At the r2SCAN level, Sr2(AsO4)Cl [Cmce] shows a magnetic moment of 0.0 μB per atom.
At the r2SCAN level, monoclinic O7 Si1 Ti1 W1 [P21, #4] shows a magnetic moment of 0.0 μB per atom.
According to r2SCAN, rhombohedral Ga1 Pd2 Sn3 [R-3m, #166] has a magnetic moment of 0.0 μB per atom.
According to r2SCAN, Rh3Au3Zn4 [Pmma] has a magnetic moment of 0.0 μB per atom.
At the r2SCAN level, orthorhombic Al1 Eu1 [Pmmn, #59] shows a magnetic moment of 3.7 μB per atom.
At the r2SCAN+rVV10 level, Na2LiBiO4 [P-1] shows a magnetic moment of 0.0 μB per atom.
At the r2SCAN level, tetragonal Al2 Be1 N4 Si1 [I-4, #82] shows a magnetic moment of 0.0 μB per atom.
According to r2SCAN, rhombohedral C2 Sc1 Zr1 [R-3m, #166] has a magnetic moment of 0.0 μB per atom.
At the r2SCAN+rVV10 level, rhombohedral Na2 O4 Sr3 [R-3m, #166] shows a magnetic moment of 0.0 μB per atom.
According to r2SCAN, orthorhombic B4 Nd2 Ru5 [Fmmm, #69] (remark: 4f moments left out) has a magnetic moment of 0.0 μB per atom.
At the r2SCAN level, orthorhombic Ni2 Sb1 V1 [Cmcm, #63] shows a magnetic moment of 0.0 μB per atom.
According to r2SCAN+rVV10, K3AgTe [R3c] has a magnetic moment of 0.0 μB per atom.
According to r2SCAN+rVV10, Na2AgAs [Cmme] has a magnetic moment of 0.0 μB per atom.
According to r2SCAN+D4, monoclinic Mo3 Ta2 Te10 [C2/m, #12] has a magnetic moment of 0.0 μB per atom.
At the r2SCAN level, TlVO3 [P21/m] shows a magnetic moment of 0.0 μB per atom.
According to r2SCAN+U, cubic Al2 Na3 O12 V3 [Ia-3d, #230] has a magnetic moment of 0.0 μB per atom.
According to r2SCAN+rVV10, trigonal Al13 As1 P10 S3 [P3, #143] has a magnetic moment of 0.0 μB per atom.
According to HSE06, monoclinic Ba3 Li2 O8 [C2/c, #15] has a magnetic moment of 0.0 μB per atom.
At the HSE06 level, orthorhombic Ca1 O6 Sr1 Ti2 [Pmn21, #31] shows a magnetic moment of 0.0 μB per atom.
According to HSE06, monoclinic Ca1 Hf1 O8 Ta2 [C2/c, #15] has a magnetic moment of 0.0 μB per atom.
According to r2SCAN, tetragonal Ga6 K1 Pt1 [P4/mmm, #123] has a magnetic moment of 0.0 μB per atom.
According to r2SCAN+D4, Cu2TiTe4 [P-3m1] has a magnetic moment of 0.0 μB per atom.
At the r2SCAN+rVV10 level, orthorhombic Hg2 S3 Zn1 [Cmc21, #36] shows a magnetic moment of 0.0 μB per atom.
According to r2SCAN, rhombohedral Ba1 K1 O6 Po1 Sc1 [R-3m, #166] has a magnetic moment of 0.0 μB per atom.
According to r2SCAN, trigonal Cu3 Li1 Pt5 [P-31m, #162] has a magnetic moment of 0.0 μB per atom.
At the r2SCAN level, cubic Co1 Cu6 Ga8 [Pm-3m, #221] shows a magnetic moment of 0.0 μB per atom.
At the r2SCAN level, orthorhombic Ge1 Hf2 Si1 Zn2 [Pmn21, #31] shows a magnetic moment of 0.0 μB per atom.
According to LDA, orthorhombic Hg1 Mg2 Rh2 [Cmcm, #63] has a magnetic moment of 0.0 μB per atom.
At the r2SCAN level, monoclinic La2 O12 Ta3 Y1 [C2/c, #15] shows a magnetic moment of 0.0 μB per atom.
According to r2SCAN+rVV10, RbIn2Te4 [Cmce] has a magnetic moment of 0.0 μB per atom.
At the r2SCAN level, trigonal As3 In2 La1 Sr1 [P3m1, #156] shows a magnetic moment of 0.0 μB per atom.
According to r2SCAN, orthorhombic Ge4 Ta3 Y2 [Pnma, #62] has a magnetic moment of 0.0 μB per atom.